Simulation summary

compound  space group  functional  surface energy σ [J m-2]
(100)-oriented Cu3In3O8 surface  C2/m  r²SCAN  1.06